DFT results

HfTi<sub>2</sub>ZrO (P4/mmm) / HSE06 (remark: doubtful: it includes the strain energy of another functional's geometry) / excess enthalpy over a mechanical mixture of Pm-3m Hf<sub>3</sub>ZrO and Pm-3m Ti<sub>3</sub>ZrO 14.25 meV per atom